{"formula": "alpha-aluminum oxide", "case": "(Ca_{Al}–F_{O}) defect complex, charge -1, spin 1/2, about C1 symmetry, nucleus: O with 4 Al at 1.86 to 1.98 Å, 1.91 Å from the atom with the most spin", "xc": "DFT-HSE06", "remark": "this charge is never the stable one", "p-projected spin magnetization within the atom's PAW sphere [electrons]": 0.014}
{"formula": "InP (indium(III) phosphide)", "case": "(Si_{In}–V_{In}) defect complex, charge -1, C1 symmetry, local vibrational mode: the 3rd highest of 7", "xc": "DFT-r2SCAN", "remark": "a nearby empty level may soften the modes too much", "harm. freq. [1/cm]": 391, "harmonic vibrational frequency (64-site supercell, single k-point) [1/cm]": 391, "harmonic frequency with the defect's ²⁸Si replaced by ³⁰Si [1/cm]": 384}